Simulation summary

DFT-r2SCAN gives Mn on Al's site in α-AlF3 in R-3c (remark: this charge state isn't settled) a distance between Mn and its nearest neighbor F in the 0 charge state of 1.87 Å, a displacement of Mn from the lattice site in charge state 0 of 0.00 Å, a distance between Mn and its nearest neighbor F in the -1 charge state of 2.04 Å and a displacement of Mn from the lattice site in charge state -1 of 0.00 Å.